Calculated properties

crystal; space group; system; theory; remark; result
C; Fd-3m; Mg on C's site, charge 0, spin 1, about C3v symmetry, nucleus: C with 4 C at 1.53 to 1.55 Å, 2.3 Å from the atom with the most spin, mean of 9 alike; r²SCAN on HSE06 geometries; in a test radical the isotropic part was over 25% off the all-electron value; "¹³C Fermi contact term a 14.3 MHz; axial component b of the carbon-13 hyperfine tensor (A∥ = a + 2b) 2.59 MHz"
4H-SiC; -; interstitial C next to a F interstitial defect, 4H polytype, charge -2, spin 1/2, about Cs symmetry, nucleus: C with 4 Si at 1.84 to 1.90 Å, 2.64 Å from the atom with the most spin, mean of 2 alike; DD-PBE0 on HSE06 geometries; -; "¹³C Fermi contact term a 61.9 MHz; axial component b of the carbon-13 hyperfine tensor (A∥ = a + 2b) 4.87 MHz; ∫(ρ↑ − ρ↓) dV over the atom's Voronoi cell 0.055 electrons"
Si; -; substitutional C next to a C interstitial defect, charge -1, spin 1/2, about C2v symmetry, nucleus: C with 1 C at 1.44 Å and 2 Si at 1.85 Å, part of the defect, 1.44 Å from the atom with the most spin; HSE06 hybrid DFT; -; "¹³C Fermi contact term a -21.3 MHz; axial component b of the carbon-13 hyperfine tensor (A∥ = a + 2b) 2.12 MHz; ∫(ρ↑ − ρ↓) dV over the atom's Voronoi cell 0.027 electrons; integrated s spin density inside the atomic PAW sphere -0.003 electrons; N_p↑ − N_p↓ in the atom's PAW sphere 0.003 electrons"